According to optB88-vdW//rev-vdW-DF2, the Zr(C2H5)F3* + H* → ZrF3* + C2H6* step on Al-terminated ZrAl3(110) with the D0₂₃ structure (remark: the same calculation in rev-vdW-DF2 missed its lab check; the saddle is only one stage's, and another may be higher; DFT didn't follow the whole path) has an activation energy relative to the separately adsorbed reactants of 0.80 eV.
According to RPBE//rev-vdW-DF2, the surface reaction acac(ads) + O(ads) → CH3C(O)CHC(CH2)O(ads) + OH(ads) on Ir(100) (acac: acetylacetonate) has an activation energy relative to the separately adsorbed reactants of 0.92 eV.
According to RPBE//rev-vdW-DF2, the reaction Rh(cod)(Cp)* + O* → Rh(cyclo[CCHCHCHCH])(cod)* + OH* on Rh(211) precovered with 7.9 O per nm² (1.78 nm² cell, cod: 1,5-cyclooctadiene) (remark: the surface itself rearranges; the layer rearranges into a higher form than its reference, and a lower one may exist; an adsorbate's ring lies on the surface, and has nearly left its metal) has an activation energy relative to the separately adsorbed reactants of 0.50 eV.
At the optB88-vdW//rev-vdW-DF2 level, the reaction Ru(cymene)(chd)* + O* → Ru(cymene)* + cyclo[CH(O)CH2CH2CHCHCH]* on Ru(10-11) (chd: 1,3-cyclohexadiene, cymene: p-cymene) (remark: the same calculation in rev-vdW-DF2 missed its lab check; the path may rise further; a much lower path may exist; only an estimate, as no saddle converged) shows an activation energy relative to the separately adsorbed reactants of 1.62 eV.
According to optB88-vdW//rev-vdW-DF2, the reaction MoOF4* + Al* → MoOF3* + AlF* on Mo(110) precovered with 14.3 Al per nm² (surface cell area 1.12 nm²) (remark: the same calculation in rev-vdW-DF2 missed its lab check on clean surfaces' barriers; an adsorbed state may be short-lived; it may split as it lands; the saddle has no imaginary mode on a rigid slab) has an activation energy relative to the separately adsorbed reactants of 0.62 eV.